Simulation summary

Sr6S5Se (C2/m), +0.75% biaxial strain in the (001) plane by HSE06 => frequency of the lowest Γ-point optical mode (negative values denote imaginary frequencies) 93.90 cm-1
HfTaAsP (P-6m2) by PBEsol => elastic stiffness coefficient c33 265.0 GPa, elastic stiffness coefficient c44 143.6 GPa, Voigt-Reuss-Hill Poisson ratio ν_VRH 0.272, vL (polycrystal) 5.053 km s⁻¹, polycrystalline transverse sound velocity 2.826 km s⁻¹, Debye temperature from elastic constants 361.5 K
NiBi₂ (C2/m, No. 12), 1.5 GPa by r2SCAN => cell parameter a 12.84 angstrom, unit cell dimension b 4.035 angstrom, unit cell dimension c 5.506 angstrom, D_calc 11.29 g/cm^3, average distance from each atom to its closest neighbor 2.675 angstrom, minimum first-shell distance around Bi 2.710 angstrom
Mg₃Ta₂O₈ (R3̄m, No. 166) by TASK => electron band mass 2.26 mₑ
MgSiO₃ (P2₁/m, No. 11) by PBEsol => theoretical Eg 4.87 eV [experiment: MgSiO3 (enstatite, Pbca): band gap = 8.8 eV (300 K, normal-incidence specular reflectance)]
HgZn4Te5 (I-4m2), at 4 GPa by HSE06 => theoretical Eg 1.86 eV
RhPd (P-6m2), on the lattice of PtPd by HSE06 (remark: doubtful: the cells may be in different spin or electronic states, so their differences needn't come from the stated change) => D(E) averaged from about 0.2 eV below to about 0.2 eV above EF 0.569 states/eV per atom
CuBC4N4 (P-43m), -2.4% biaxial strain in the (111) plane by N12 => volume 15.3 Å³/atom
NaLiZrSe₃ (C2/m, No. 12), biaxially strained by +0.8% in the (001) plane by HSE06 => longest Se–X distance (X = first-shell neighbor) 2.972 angstrom, perpendicular strain ε⊥ along the (001) normal -0.475 %
Rb2Na2HfS4 (C222) by r2SCAN => electron band mass 0.53 mₑ
LaRuCoB₂ (I4̄m2, No. 119) by r2SCAN => theoretical Eg 0.00 eV
CuSiBiS (R3m, No. 160) by PET-OMAD-S (machine-learned potential) => elastic stiffness coefficient c44 12.91 GPa, Voigt-Reuss-Hill Poisson ratio ν_VRH 0.323, vL (polycrystal) 3.728 km s⁻¹, polycrystalline transverse sound velocity 1.907 km s⁻¹, Debye temperature from elastic constants 225.5 K
cotunnite HfO2 (Pnma), -2% uniaxial strain along [010] by r2SCAN => static dielectric constant κ 25.6 [experiment: HfO2 (phase not stated): static permittivity = 25 (gate dielectric)]
Cd3STe2 (P3m1) by PBEsol (remark: without LO-TO splitting) => maximum zone-center phonon frequency (no LO-TO splitting) 262 cm-1
Rb₂LiAlF₆ (P3̄m1, No. 164) by HSE06 (remark: without LO-TO splitting) => maximum zone-center phonon frequency (no LO-TO splitting) 689 cm-1
Ga₅AlAs₄Bi₂ (P3m1, No. 156) by r2SCAN => D_calc 5.890 g/cm^3, average distance from each atom to its closest neighbor 2.506 angstrom, cell parameter a 4.151 angstrom, unit cell dimension c 20.65 angstrom, Bi-site bond length averaged over the 4 nearest neighbours 2.671 angstrom